Calculated properties

monoclinic hafnium oxide (space group P2₁/c), defect pair of hydrogen at an interstitial site and a hafnium vacancy defect (Hᵢ–Vac_Hf) by HSE06 hybrid DFT (remark: the host may rearrange around v_Hf–H_i(+1)) => magnetic moment (q = +1) 0 Bohr magnetons